DFT results

Crystal & Space group & System & Method & Remark & Result \\
\hline
orthorhombic CdO$_{6}$Sr$_{5}$ & Pmmm & neutral Sr vacancy (site 1 of 3), 24-atom cell & DFT (PBE) & - & theoretical widest gap near the Fermi level 2.343 eV; theoretical gap between filled and empty levels 0.000 eV \\
WMo3Te8 & Pm & - & vdW-DF2 & - & density of states within about 0.4 eV of the Fermi level 0.339 states/eV per atom \\
LaYN2 & P4/mmm & - & DFT-LDA & - & theoretical band gap 0.00 eV \\
tetragonal CN$_{2}$Ti$_{3}$ & I4/mmm & - & PET-MAD-S 1.6 (machine-learned potential) & - & volume 9.8 Å³/atom \\
orthorhombic O$_{4}$TiV(010) surface & Cmmm & 9.9 Å film & vdW-DF2 & - & net moment 0.17 μB/atom \\
trigonal Cd$_{4}$Mg$_{2}$S$_{5}$Te & P3m1 & neutral S self-interstitial, 48-atom cell, from the pure elements & PBE+D3 & doubtful: it includes the strain energy of another functional's geometry & defect formation energy 1.39 eV \\
PbGeO4 & Cmmm & (010) surface, 6.9 Å film & DFT (PBE) & - & ionization energy 7.57 eV \\
corundum-type dititanium trioxide(0001) surface & R$\bar{3}$c & 4.7 Å film & revPBE & doubtful: it includes the strain energy of another functional's geometry & surface energy 1.01 J/m2 \\
rhombohedral barium boride (BaB$_{6}$) & R$\bar{3}$m & neutral B vacancy, under +3% of biaxial strain in the (111) plane, 28-atom cell & B3LYP & - & theoretical gap between filled and empty levels 0.000 eV \\
PdPtS2 & Pmm2 & Bi substituting for Pt (site 2 of 2), 1 in 8 & MACE-MPA-0 (machine-learned potential) & - & substitution energy 0.87 eV \\
trigonal AsGaIn$_{2}$P$_{2}$ & P3m1 & Te-on-P substitution (next to 3 Ga and 1 In), 12.5% Te & DFT (r2SCAN) & - & lattice constant a 4.185 Å; lattice constant c 10.18 Å; mean distance from the doped site to its 4 nearest neighbours 2.802 Å; change in volume per atom 3.932 % \\
Mg4ZnO5 & Immm & (001) surface, 22.1 Å film & DFT-LDA & - & electron affinity 2.87 eV \\